Simulation summary

h-BN (P63/mmc), -2.4% uniaxial strain along [1-100] | rVV10 | average lateral strain 0.200 %
PdCrO2 (C2/m), +1.5% uniaxial strain along [010] | MACE-MPA-0 (machine-learned potential) | strain-induced change in total energy 1.438 meV per atom | uniaxial tensile stress (negative in compression) 2.544 GPa
Ni2GeSi (Pmn21) | vdW-DF-cx | near-Fermi-level density of states (DOS, window half-width ≈ 0.2 eV) 0.289 states/eV per atom
BaCa4Si3 (P4/mmm) | PBEsol | near-Fermi-level density of states (DOS, window half-width ≈ 0.2 eV) 0.632 states/eV per atom
PdSe (P63/mmc) | SCAN (remark: doubtful: it includes the strain energy of another functional's geometry) | ΔEf -0.28 eV/atom
Hg2ZnSe2Te (Immm) | PBEsol | crystallographic density Dx 9.130 g/cm³ | mean nearest-neighbor separation 2.776 Å | a-axis lattice constant 3.958 Å | lattice constant b 5.693 Å | unit-cell parameter c 12.14 Å | average of the 6 shortest interatomic distances from the Hg site 2.885 Å
CsCu4Se3 (P4/mmm) | PBE | ΔEf -0.35 eV/atom
CdSnCl4 (C2/m) | WC | hole effective mass (harmonic mean over directions) 1.691 m_e
Si8C5Ge3 (Cm) | PET-OMat-S (machine-learned potential) | G_Hill 85.20 GPa | Young's modulus (Voigt–Reuss–Hill average) 209.3 GPa | Poisson's ratio νH in the Hill approximation 0.228 | theoretical Vickers hardness (Hv, empirical model) 12.87 GPa | polycrystalline longitudinal sound velocity 8.027 km/s | transverse elastic wave velocity in the polycrystal 4.763 km/s
skutterudite CeOs4P12 | PBE | computed electronic band gap 0.00 eV; vs lab value: optical gap = 0.3 eV (filled skutterudite, optical)
NbSi2C3 (P3m1) | SevenNet-0 (machine-learned potential) | cell volume per atom 11.6 Å³/atom
MAX-phase Ti2CGe, -1.5% uniaxial strain along [0001] | PBEsol | strain-induced change in total energy 2.765 meV per atom | uniaxial tensile stress (negative in compression) -3.976 GPa